DFT results

When the LiB2C4 (010) surface (Amm2) (3.9 Å film) is calculated with PBEsol+D3, the electronic DOS in a window of about ±0.2 eV centered on the Fermi energy is 0.490 states/eV per atom.

We ran LDA on the W2Mo (10-10) surface (P-3m1) (7.7 Å film) and found that its electronic DOS in a window of about ±0.2 eV centered on the Fermi energy is 0.896 states/eV per atom.

We ran LDA on a (0001)-oriented film of Li (about 10 Å thick, with Ag for the outermost Li) and found that its electronic DOS in a window of about ±0.2 eV centered on the Fermi energy is 0.352 states/eV per atom.

We ran PBEsol on the (001) surface of PdSe2 (Pa-3) (9.4 Å film) and found that its electronic DOS in a window of about ±0.2 eV centered on the Fermi energy is 0.414 states/eV per atom.

We ran PBEsol on a (100) film of WO2 (about 10 Å thick) and found that its electronic DOS in a window of about ±0.2 eV centered on the Fermi energy is 0.377 states/eV per atom.

When CaCdZn (Ima2) is calculated with PBE, the electronic DOS in a window of about ±0.2 eV centered on the Fermi energy is 0.570 states/eV per atom.

We ran PBE on the (010) surface of WMo3 (Cmmm) (6.7 Å film) (remark: doubtful) and found that its electronic DOS in a window of about ±0.2 eV centered on the Fermi energy is 1.144 states/eV per atom.

We ran PBE on WP2 (Cmc21) and found that its electronic DOS in a window of about ±0.2 eV centered on the Fermi energy is 0.180 states/eV per atom.

We ran PBEsol on Cr3Fe4 (C2/m) and found that its electronic DOS in a window of about ±0.2 eV centered on the Fermi energy is 0.900 states/eV per atom, its spin polarization P close to the Fermi level is 23.07 % and its highest spin magnetic moment among all atomic sites is 2.094 μB.

When the YPt2Si2 (100) surface (P4/nmm) (8.4 Å film) is calculated with PBE (remark: doubtful), the electronic DOS in a window of about ±0.2 eV centered on the Fermi energy is 0.343 states/eV per atom.

We ran PBEsol on the (10-10) surface of Li5Al4 (P-3m1) (3.8 Å film) and found that its electronic DOS in a window of about ±0.2 eV centered on the Fermi energy is 0.443 states/eV per atom.

When a (001)-oriented film of AuSn4 (about 10 Å thick) is calculated with r2SCAN, the electronic DOS in a window of about ±0.2 eV centered on the Fermi energy is 0.434 states/eV per atom.

When the Te (100) surface (Cmmm) (6.8 Å film) is calculated with optB88-vdW (remark: doubtful), the electronic DOS in a window of about ±0.2 eV centered on the Fermi energy is 0.346 states/eV per atom.

We ran PBEsol on TiTaAl4 (Amm2) and found that its electronic DOS in a window of about ±0.2 eV centered on the Fermi energy is 0.417 states/eV per atom.

When a sheet of 2H-TaS2 (P63/mmc) (2 layers) is calculated with PBE+D3(BJ), the electronic DOS in a window of about ±0.2 eV centered on the Fermi energy is 0.739 states/eV per atom.

We ran PW91 on the SrAl2Si2 (10-11) surface (P-3m1) (13.0 Å film) (remark: doubtful) and found that its electronic DOS in a window of about ±0.2 eV centered on the Fermi energy is 0.060 states/eV per atom.

We ran PBE on the SrGa2H2 (11-20) surface (P-3m1) (6.7 Å film) (remark: doubtful) and found that its electronic DOS in a window of about ±0.2 eV centered on the Fermi energy is 0.491 states/eV per atom.

When the S-phase MgCuAl2 (010) surface (13.8 Å film) is calculated with r2SCAN (remark: doubtful), the electronic DOS in a window of about ±0.2 eV centered on the Fermi energy is 0.344 states/eV per atom.

When GeSi3 (C2) is calculated with PBEsol (remark: doubtful), the electronic DOS in a window of about ±0.2 eV centered on the Fermi energy is 0.116 states/eV per atom.

We ran PBEsol on a (110)-oriented film of TaC (about 8 Å thick) and found that its electronic DOS in a window of about ±0.2 eV centered on the Fermi energy is 0.350 states/eV per atom.

We ran LDA on the CoAg (10-10) surface (R-3m) (5.5 Å film) and found that its electronic DOS in a window of about ±0.2 eV centered on the Fermi energy is 1.338 states/eV per atom, its spin polarization P close to the Fermi level is -75.47 % and its highest spin magnetic moment among all atomic sites is 1.831 μB.

We ran PBEsol on PdNiGeSi (Pmn21) and found that its electronic DOS in a window of about ±0.2 eV centered on the Fermi energy is 0.298 states/eV per atom.

When the NiCu2 (010) surface (Immm) (7.2 Å film) is calculated with PBE (remark: doubtful), the electronic DOS in a window of about ±0.2 eV centered on the Fermi energy is 0.777 states/eV per atom.

We ran PBE on the Nb3Sn (111) surface (Pm-3m) (9.6 Å film) (remark: doubtful: the k-mesh, or the interpolation on it, may be too coarse) and found that its electronic DOS in a window of about ±0.2 eV centered on the Fermi energy is 1.129 states/eV per atom.

When the NaHg2 (10-10) surface (P6/mmm) (17.9 Å film) is calculated with LDA, the electronic DOS in a window of about ±0.2 eV centered on the Fermi energy is 0.387 states/eV per atom.

When the (010) surface of TaW3Ag (Cm) (4.6 Å film) is calculated with r2SCAN, the electronic DOS in a window of about ±0.2 eV centered on the Fermi energy is 0.971 states/eV per atom.

When the (010) surface of CoNiCuAl3 (Amm2) (4.1 Å film) is calculated with PBEsol, the electronic DOS in a window of about ±0.2 eV centered on the Fermi energy is 0.578 states/eV per atom.

We ran rev-vdW-DF2 on a nanosheet of CrNbSe4 (P2/m) (1 layer) and found that its electronic DOS in a window of about ±0.2 eV centered on the Fermi energy is 0.435 states/eV per atom, its spin polarization P close to the Fermi level is 9.49 % and its highest spin magnetic moment among all atomic sites is 2.464 μB.

We ran PBEsol on the WP (110) surface (I41md) (5.7 Å film) and found that its electronic DOS in a window of about ±0.2 eV centered on the Fermi energy is 0.797 states/eV per atom.

When the (100) surface of TiMoC (I-4m2) (4.2 Å film) is calculated with PBEsol, the electronic DOS in a window of about ±0.2 eV centered on the Fermi energy is 0.718 states/eV per atom.

When C54-TiSi2 is calculated with PBEsol, the electronic DOS in a window of about ±0.2 eV centered on the Fermi energy is 0.367 states/eV per atom.

When the Ag2Cu3Al5 (010) surface (C2/m) (4.1 Å film) is calculated with revPBE+D3(BJ), the electronic DOS in a window of about ±0.2 eV centered on the Fermi energy is 0.462 states/eV per atom.